Computed values

gaseous CuI, 10 Pa in 100 Pa of N2
functional: unimolecular rate theory on r²SCAN-D4//PBE0-D3(BJ)
remark: the same calculation in ωB97M-V missed its lab check on main-group rates; the vapour is mostly oligomers, which may decompose faster; faster routes may be missing
log10 of an upper bound on the total one-step unimolecular decomposition rate by way of monomers in s⁻¹ at 100 °C: -50.1
log10 of an upper bound on the total one-step unimolecular decomposition rate by way of monomers in s⁻¹ at 200 °C: -36.4
log10 of an upper bound on the total one-step unimolecular decomposition rate by way of monomers in s⁻¹ at 300 °C: -27.5
log10 of an upper bound on the total one-step unimolecular decomposition rate by way of monomers in s⁻¹ at 400 °C: -21.3

gaseous Cu(Me-amd), 10 Pa in 100 Pa of N2, Me-amd: N,N'-dimethylacetamidinate
functional: unimolecular rate theory on ωB97M-V//PBE0-D3(BJ)
remark: this method missed its lab check on main-group rates; the vapour is mostly oligomers, which may decompose faster; faster routes may be missing
log10 of an upper bound on the total one-step unimolecular decomposition rate by way of monomers in s⁻¹ at 100 °C: -24.7
log10 of an upper bound on the total one-step unimolecular decomposition rate by way of monomers in s⁻¹ at 200 °C: -14.2
log10 of an upper bound on the total one-step unimolecular decomposition rate by way of monomers in s⁻¹ at 300 °C: -7.5
log10 of an upper bound on the total one-step unimolecular decomposition rate by way of monomers in s⁻¹ at 400 °C: -3.2
temperature at which an upper bound on the total one-step unimolecular decomposition rate by way of monomers reaches 0.01 s⁻¹: 435 °C

gaseous CuCl, 10 Pa in 100 Pa of N2
functional: unimolecular rate theory on r²SCAN-D4//PBE0-D3(BJ)
remark: the same calculation in ωB97M-V missed its lab check on main-group rates; the vapour is mostly oligomers, which may decompose faster; faster routes may be missing
log10 of an upper bound on the total one-step unimolecular decomposition rate by way of monomers in s⁻¹ at 100 °C: -65.8
log10 of an upper bound on the total one-step unimolecular decomposition rate by way of monomers in s⁻¹ at 200 °C: -48.6
log10 of an upper bound on the total one-step unimolecular decomposition rate by way of monomers in s⁻¹ at 300 °C: -37.5
log10 of an upper bound on the total one-step unimolecular decomposition rate by way of monomers in s⁻¹ at 400 °C: -29.8